DFT (PBEsol) predicts that the Ga$_3$NPSb (11$\bar{2}$0) surface (space group No. 156) (film 7.5 angstroms in thickness) has an IP of 4.78 eV. DFT (r2SCAN) gives a Rb-on-K substitution (next to 4 K, 3 Mg and 4 Sn) in Sn$_2$CdMgK$_4$ (space group No. 187) (1-in-16 replacement) a ΔE$_{sub}$ of 0.12 eV.